First-principles data

| crystal | space group | theory | atomic volume [A^3/atom] |
|---|---|---|---|
| SnAuSb | P4₂22 | PBEsol | 25 |
| Co4PtPd2Ni3 | P4mm | PBEsol | 12 |